Q: What does PBEsol give for a CrV$_{2}$MoN$_{4}$(11$\bar{2}$0) slab (P3m1) (film 5.5 angstroms in thickness)?
A: The surface energy is 2.9 J/m2.

Task: estimate the GAM result for a neutral vacancy on the Ta sublattice (next to 12 Al) in Ta$_{2}$CuAl$_{5}$ (P4/mmm) (32-atom simulation cell).
Answer: density of states within about 0.4 eV of the Fermi level 0.491 states/eV per atom

Q: What does r2SCAN give for the (100) surface of Ag2Te2Se (C2/m) (6.9 Å film)?
A: The theoretical band gap is 0.0 eV.

Task: estimate the HSE06 result for substitutional Sn on the Al site (site 2 of 5) in La$_{2}$AgAl$_{7}$ (P$\bar{4}$m2) (1 in every 28 substituted).
Answer: substitution energy 0.6 eV

Q: What does PET-OMAD-S (machine-learned potential) give for Nb$_{11}$Mo (Cmmm)?
A: The volume is 17 Å³/atom.

Task: estimate the TM result for LaScAl$_{4}$ (F$\bar{4}$3m).
Answer: density of states within about 0.4 eV of the Fermi level 0.598 states/eV per atom

Task: estimate the r2SCAN+rVV10 result for Pb substituting for Tl in Tl2Pt2O7 (Fd-3m) (1 in 8).
Answer: substitution energy -0.1 eV

Task: estimate the PBEsol result for AgAu$_{8}$Cu$_{6}$ (R$\bar{3}$).
Answer: volume 16 Å³/atom

Task: estimate the PBEsol result for a melilite-type Be$_{2}$Pr$_{2}$GeO$_{7}$(100) slab (film 3.8 angstroms in thickness) (remark: not the ground state).
Answer: electron affinity 3.1 eV

Q: What does HISS give for a Ti$_{2}$Ta$_{2}$NbRu$_{5}$(101) slab (P4/mmm) (film 12.0 angstroms in thickness) (remark: doubtful: it includes the strain energy of another functional's geometry)?
A: The surface energy is 3.2 J/m2.

Task: estimate the HISS result for ZrScIr$_{3}$In$_{2}$ (Pm).
Answer: density of states within about 0.4 eV of the Fermi level 0.470 states/eV per atom

Q: What does r2SCAN give for substitutional Cl on the Te site in zinc-blende BeTe (1 in every 27 substituted)?
A: The lattice constant a is 5.648 Å, the mean distance from the doped site to its 4 nearest neighbours is 2.551 Å and the change in volume per atom is -0.567 %.